{"formula": "C (carbon)", "sg": "Fd3̄m, no. 227", "case": "F(C) center, q = +1, without phonon-carrier scattering", "xc": "PBEsol (partly with r2SCAN force constants) + T-matrix and Boltzmann transport", "remark": "the same calculation in r2SCAN missed its lab check on dopants that give free carriers; from a small supercell, whose images affect the defect strongly", "critical defect concentration for a 10% drop in κL at 300 K [cm⁻³]": 2.2e+18, "critical defect concentration for a 50% drop in κL at 300 K [cm⁻³]": 3e+19}
{"formula": "rutile SnO2", "sg": "P42/mnm", "case": "Ni on Sn's site, neutral, averaged over directions", "xc": "r2SCAN + T-matrix and Boltzmann transport", "remark": "this method missed its lab check", "critical defect concentration for a 10% drop in κL at 300 K [cm⁻³]": 4.8e+19, "critical defect concentration for a 50% drop in κL at 300 K [cm⁻³]": 8e+20}
{"formula": "zinc-blende gallium monoarsenide", "sg": "F4̄3m, no. 216", "case": "F(As) center, charge state +2, off-center F, free-carrier scattering neglected", "xc": "r2SCAN + T-matrix and Boltzmann transport", "remark": "this method missed its lab check on dopants that give free carriers; the defect's scattering is probably a little low", "critical defect concentration for a 10% drop in κL at 300 K [cm⁻³]": 4.4e+18, "critical defect concentration for a 50% drop in κL at 300 K [cm⁻³]": 6e+19}
{"formula": "baddeleyite (zirconium oxide)", "case": "O vacancy, three-coordinate oxygen site, charge state +2, without electron-phonon scattering, orientationally averaged", "xc": "r2SCAN + T-matrix and Boltzmann transport", "remark": "this method missed its lab check on dopants that give free carriers; the defect's scattering is probably a little low; the host's anharmonic force constants fit less well than usual; a lower structure may have been missed; this charge state may not be the stable one", "critical defect concentration for a 10% drop in κL at 300 K [cm⁻³]": 5.5e+19, "critical defect concentration for a 50% drop in κL at 300 K [cm⁻³]": 8.9e+20}
{"formula": "zinc-blende indium monoarsenide", "case": "Liᵢ center, q = +1, without phonon-carrier scattering", "xc": "HSE06 (partly with r2SCAN force constants) + T-matrix and Boltzmann transport", "remark": "the same calculation in r2SCAN missed its lab check on dopants that give free carriers; the defect's scattering is probably a little low", "critical defect concentration for a 10% drop in κL at 300 K [cm⁻³]": 4.9e+19, "critical defect concentration for a 50% drop in κL at 300 K [cm⁻³]": 1e+21}
{"formula": "zinc-blende indium monophosphide", "case": "Ti(In) center, q = +1, without phonon-carrier scattering", "xc": "PBEsol (partly with r2SCAN force constants) + T-matrix and Boltzmann transport", "remark": "the same calculation in r2SCAN missed its lab check on dopants that give free carriers; the defect's scattering is probably a little low", "critical defect concentration for a 10% drop in κL at 300 K [cm⁻³]": 4.5e+18, "critical defect concentration for a 50% drop in κL at 300 K [cm⁻³]": 6.2e+19}
{"formula": "monoclinic HfO2", "sg": "P21/c", "case": "As on Hf's site, charge -1, no free-carrier scattering, averaged over directions", "xc": "HSE06 (partly with r2SCAN force constants) + T-matrix and Boltzmann transport", "remark": "the same calculation in r2SCAN missed its lab check on dopants that give free carriers; the defect's scattering is probably a little low; the host's anharmonic force constants fit less well than usual", "critical defect concentration for a 10% drop in κL at 300 K [cm⁻³]": 9.4e+19}
{"formula": "cubic boron nitride", "case": "As(B) center, charge state +1, 1 unpaired electron, free-carrier scattering neglected", "xc": "PBEsol (partly with r2SCAN force constants) + T-matrix and Boltzmann transport", "remark": "the same calculation in r2SCAN missed its lab check on dopants that give free carriers; the defect's scattering is probably a little low; leaves out scattering by the defect's spin or reorientation; from a small supercell, whose images affect the defect strongly", "critical defect concentration for a 10% drop in κL at 300 K [cm⁻³]": 2.4e+18, "critical defect concentration for a 50% drop in κL at 300 K [cm⁻³]": 4.5e+19}